Simulation summary

Task: estimate the r2SCAN+rVV10 result for Sn(NMe2)4 adsorbed on Ru(0001), with a quarter layer of O in hcp hollows (2×2) (non-dissociative adsorption, θ = 0.99 nm⁻²) (remark: at best metastable, as a reacted form is lower in r2SCAN+rVV10; a bond of the surface opens).
Answer: shortest interfacial Sn-Ru bond, adsorbate Sn to substrate Ru 2.83 Å, shortest interfacial N-Ru bond, adsorbate N to substrate Ru 2.15 Å, largest change in Sn-N bond length on adsorption 0.363 Å, largest change in C-N bond length on adsorption 0.014 Å and largest change in C-H bond length on adsorption 0.014 Å